First-principles data

At the GFN1-xTB (tight binding) level, ordered In$_{0.5}$Ga$_{0.5}$N (space group P3m1, no. 156) (-1.5% biaxial strain parallel to (0001)) shows a strain energy of 3.454 meV atom⁻¹ and an average in-plane normal stress (+ tensile, − compressive) of -2.529 GPa.
According to PBE+D3(BJ), CdI2-type hafnium(IV) sulfide ((0001)-plane biaxial strain: +2.4%, cell clamped out of plane) has a strain energy of 12.41 meV atom⁻¹ and an average in-plane normal stress (+ tensile, − compressive) of 3.793 GPa.
According to PBE+D3(BJ), Bi$_{3}$SbSeTe$_{5}$ (space group Cm, no. 8) ((100)-plane biaxial strain: +2%, cell clamped out of plane) has a strain energy of 7.288 meV atom⁻¹ and an average in-plane normal stress (+ tensile, − compressive) of 1.747 GPa.
According to r2SCAN, ordered Si$_{0.5}$Ge$_{0.3}$Sn$_{0.2}$ (space group R3m, no. 160) (ε = +2.4% along [0001], all other strain components zero) has a strain energy of 6.443 meV atom⁻¹ and an axial stress under uniaxial loading (tensile positive) of 3.681 GPa.
At the PBEsol+D3(BJ) level, wurtzite carborundum (-0.75% biaxial strain parallel to (10$\bar{1}$0)) shows a strain energy of 2.408 meV atom⁻¹ and an average in-plane normal stress (+ tensile, − compressive) of -4.347 GPa.
According to rev-vdW-DF2, PtPdSe$_{4}$ (space group P2$_{1}$/c, no. 14) (+1% biaxial strain parallel to (001)) has a strain energy of 1.529 meV atom⁻¹ and an average in-plane normal stress (+ tensile, − compressive) of 1.132 GPa.
According to LDA, a two-dimensional crystal of MoSeTe (biaxial strain ε$_{∥}$ = +1.5%) has a strain energy of 5.703 meV atom⁻¹ and an average in-plane stress σ$_{2D}$ (+ tensile, − compressive) of 1.863 N/m.
At the PET-OMat-S (machine-learned potential) level, W$_{3}$MoGeSi$_{7}$ (space group Amm2, no. 38) (-1.5% biaxial strain parallel to (010)) shows a strain energy of 8.918 meV atom⁻¹ and an average in-plane normal stress (+ tensile, − compressive) of -7.013 GPa.
According to EAM (force field), L10 FeNi (space group P4/mmm, no. 123) (-2% uniaxial strain parallel to [110]) has a strain energy of 2.816 meV atom⁻¹ and an axial stress under uniaxial loading (tensile positive) of -4.280 GPa.
At the PBE level, ordered Ge$_{0.75}$Si$_{0.25}$ (space group P3m1, no. 156) (-4.5% biaxial strain parallel to (0001)) shows a strain energy of 55.85 meV atom⁻¹ and an average in-plane normal stress (+ tensile, − compressive) of -9.324 GPa.
At the CHGNet 0.3.0 (machine-learned potential) level, Mn$_{3}$OF$_{5}$ (space group P$\bar{1}$, no. 2) (+4.5% biaxial strain parallel to (001)) (remark: not the ground state) shows a strain energy of 11.69 meV atom⁻¹ and an average in-plane normal stress (+ tensile, − compressive) of 2.799 GPa.
At the MACE-MPA-0+D3(BJ) (machine-learned potential) level, WMoSe$_{2}$Te$_{2}$ (space group P3m1, no. 156) (-0.8% uniaxial strain parallel to [1$\bar{1}$00]) shows a strain energy of 0.588 meV atom⁻¹ and an axial stress under uniaxial loading (tensile positive) of -1.040 GPa.